Simulation summary

Task: estimate the DFT-r2SCAN result for ScCsP$_{2}$O$_{7}$ (P312, no. 149).
Answer: net magnetic moment 0.00 μB per atom

Q: What does r2SCAN+U give for Ni2PdO4 (Cmmm)?
A: The formation energy is -0.95 eV per atom.

Task: estimate the r2SCAN+U result for NiAgCl$_{4}$ (P1, no. 1).
Answer: volume 23.0 Å³ per atom

Q: What does r2SCANh give for PdNa$_{2}$H$_{3}$ (Immm, no. 71)?
A: The formation energy is -0.32 eV per atom.

Task: estimate the DFT-r2SCAN result for KB2F7 (Pa-3).
Answer: net magnetic moment 0.00 μB per atom

Q: What does DFT-PBE give for CaBa$_{2}$As$_{2}$ (Ibam, no. 72)?
A: The density is 4.27 g/cm³ and the cohesive energy is 3.45 eV/atom.

Q: What does DFT-r2SCAN give for barium diuranate (I4$_{1}$/amd, no. 141)?
A: The calculated least direct gap is 2.39 eV.

Task: estimate the DFT-PBE result for tetragonal dysprosium oxychloride (remark: 4f levels left out).
Answer: calculated least direct gap 5.18 eV

Task: estimate the r2SCAN+U+rVV10 result for RaVHO2 (P4/mmm).
Answer: formation energy -2.09 eV per atom

Q: What does DFT-r2SCAN give for MnTcF6 (R-3)?
A: The formation energy is -2.67 eV per atom.

Task: estimate the DFT-PBE result for Al$_{2}$Au$_{3}$CuMn$_{2}$ (Pn$\bar{3}$m, no. 224).
Answer: largest atomic moment 3.72 μB, magnetisation 0.71 T, size of the spin polarisation at Fermi level 35 % and lead of parallel spins over the best other order 16 meV per magnetic atom

Q: What does r2SCAN+D4 give for AsOBr (C2)?
A: The density is 3.50 g/cm³ and the energy above competing phases is 51 meV/atom.

Q: What does DFT-r2SCAN give for InRh$_{2}$Lu (Fm$\bar{3}$m, no. 225)?
A: The bulk modulus is 154 GPa.

Task: estimate the DFT-r2SCAN result for IrSbS (P2$_{1}$/c, no. 14) (NSP calculation).
Answer: formation energy -0.56 eV per atom

Q: What does DFT-HSE06 give for Mg$_{2}$PoTe (P$\bar{6}$m2, no. 187)?
A: The calculated least direct gap is 1.83 eV.

Task: estimate the DFT-PBEsol result for AgTl$_{2}$BSe$_{4}$ (P$\bar{1}$, no. 2).
Answer: density 7.07 g/cm³